First-principles data

Q: What does PET-OMat-S (machine-learned potential) give for In<sub>3</sub>Al<sub>2</sub>PAs<sub>4</sub> in Cm?
A: The formation energy from the elements is -0.33 eV/atom.

Q: What does DFT-PBEsol give for Sn<sub>2</sub>GeSi<sub>2</sub> in Imm2?
A: The formation energy from the elements is 0.12 eV/atom.